Computed values

At the PBEsol ΔSCF on r2SCAN+rVV10 geometries level, a surface Ta atom (bonded to H and 10 Ta, and to Ge of the adsorbate; 0.1 Å above the adsorbate-free surface's top heavy atom; one of 2 alike) beside reacted GeH4 (split into GeH (on Ta) and 3 × H (on Ta)) on bare Ta(110) surface (adsorption density 0.81 nm⁻²) (remark: its lab check passed, but had no case like this; other products may be lower) shows a BE(Ta 4f7/2) relative to the Fermi edge with single-line experimental calibration of 21.89 eV and a ΔE_B(Ta 4f7/2) relative to the substrate line of 0.32 eV.